Q: What does optB88-vdW//rev-vdW-DF2 give for NH3 adsorbed on Ru(0001) with a precoverage of 5.9 C2H5 nm⁻² (1.02 nm² cell) (remark: the same calculation in rev-vdW-DF2 missed its lab check on clean surfaces)?
A: The E_ads (negative if bound) is -0.47 eV and the adsorption energy relative to that on the clean surface (positive = destabilized) is 0.70 eV.

Task: estimate the rev-vdW-DF2//r²SCAN+rVV10 result for Zr(NEtMe)4 adsorbed on fluorinated bixbyite Y2O3(111), with 3.1 bridging F per nm² (coverage 0.52 per nm², intact) (remark: not checked against measurements).
Answer: adsorption energy E_ads (negative = exothermic) -1.88 eV

Task: estimate the RPBE//rev-vdW-DF2 result for F-precovered Rh(111) (11.9 F per nm²) with adsorbed H2O (1.01 nm² cell) (remark: the same calculation in rev-vdW-DF2 missed its lab check on clean surfaces).
Answer: E_ads (negative if bound) -0.77 eV and adsorption energy relative to that on the clean surface (positive = destabilized) -0.69 eV

Q: What does r²SCAN+rVV10//rev-vdW-DF2 give for RuF5 adsorbed on Al-terminated RuAl(100) precovered with 2.8 CH3CH(CH2)CH3 per nm² (1.07 nm² cell) (remark: the same calculation in rev-vdW-DF2 missed its lab check on clean surfaces; it may split as it lands)?
A: The E_ads (negative if bound) is -8.92 eV and the adsorption energy relative to that on the clean surface (positive = destabilized) is 0.29 eV.

Task: estimate the RPBE-D3//r²SCAN+rVV10 result for SiH(NMe2)3 adsorbed on bare β-Si3N4(0001) (coverage 0.67 per nm², intact) (remark: not checked against measurements; the surface is metastable, as it has a lower form; at best metastable, as a reacted form is lower in r2SCAN+rVV10).
Answer: adsorption energy E_ads (negative = exothermic) -2.86 eV

Q: What does r²SCAN+rVV10//rev-vdW-DF2 give for MoCl5 adsorbed on Mo(321) with a precoverage of 7.2 CH3 nm⁻² (1.11 nm² cell) (remark: the same calculation in rev-vdW-DF2 missed its lab check on clean surfaces; the layer rearranges into a higher form than its reference, and a lower one may exist; the search may have missed a lower arrangement of the layer)?
A: The E_ads (negative if bound) is -3.15 eV.

Q: What does rev-vdW-DF2 give for H2O adsorbed on Si-terminated IrSi(011) (axes b < a < c) precovered with 5.1 OH per nm² (1.57 nm² cell) (remark: this method missed its lab check on clean surfaces)?
A: The E_ads (negative if bound) is -0.71 eV.

Task: estimate the optB88-vdW//rev-vdW-DF2 result for Al(CH3CH(CH2)CH3)2I adsorbed on Al/Cu-terminated θ-CuAl2(101) (remark: the same calculation in rev-vdW-DF2 missed its lab check; some starts fell apart, so it may be short-lived).
Answer: E_ads (negative if bound) -1.60 eV and formation energy relative to Al(s), CH4(g), HI(g) and H2(g) 2.29 eV

Task: estimate the RPBE//rev-vdW-DF2 result for Ir(C2H4)2(acac) adsorbed on Ir(211) precovered with 2.2 B per nm² (1.82 nm² cell, acac: acetylacetonate) (remark: the same calculation in rev-vdW-DF2 missed its lab check on clean surfaces; it may split as it lands).
Answer: E_ads (negative if bound) -0.51 eV and adsorption energy relative to that on the clean surface (positive = destabilized) -0.05 eV

Task: estimate the rev-vdW-DF2 result for AlI(N(CH3)2)2(ads) on Al-terminated ZrAl3(110) in the D0₂₃ structure (remark: this method missed its lab check; some starts fell apart, so it may be short-lived).
Answer: E_ads (negative if bound) -3.10 eV and reaction energy of formation from solid aluminum and the gases CH4, NH3, HI and H2 -0.80 eV

Task: estimate the optB88-vdW//rev-vdW-DF2 result for AlCl3 adsorbate on Al/Ni-terminated NiAl(110) with a preadsorbed iPr-dad density of 1.2 nm⁻² (1.64 nm² cell, iPr-dad: 1,4-diisopropyl-1,4-diazabutadiene) (remark: the same calculation in rev-vdW-DF2 missed its lab check on clean surfaces).
Answer: E_ads (negative if bound) -2.21 eV

Q: What does HSE06-D3//r²SCAN+rVV10 give for aniline adsorbed on Si(111), with one OH on each top Si atom (coverage 0.87 per nm², intact) (remark: not checked against measurements; an idealized termination)?
A: The adsorption energy E_ads (negative = exothermic) is -0.87 eV.